monoclinic Rb₅K₄Pt₂C₄I₅ in C2/m, monoclinic was studied in r²SCAN+rVV10, where its K_0 equals 21 GPa.
cubic barium molybdenum antimonide BaMo₄Sb₁₂ in Im3̄, cubic was studied in r²SCAN, where its K_0 equals 75 GPa.
Within r²SCAN, orthorhombic neodymium copper oxide Nd₂Cu₂O₅ in Pbam, orthorhombic is found to have a K_0 of 146 GPa.
Within r²SCAN, LuFeSi2 in Cmcm is found to have a K_0 of 122 GPa.